amorphous Ga-Zn-O with Ga:Zn = 1:5, Zn atom (bonded to 4 O at 1.94 to 2.14 Å), pristine, quenched model 6 / LAK on r2SCAN geometries (remark: such values missed their lab check; a learned potential made the glass) / quadrupole coupling C_Q of ⁶⁷Zn: -18.4 MHz
zinc-blende ZnS (F-43m), Ti on Zn's site, net spin 1 μB at charge +1 and 2 μB at charge 0 / DFT-HSE06 / mass-weighted displacement ΔQ between the charge states (+1/0): 1.65 amu^½ Å / largest displacement of an atom between the charge states (+1/0): 0.08 Å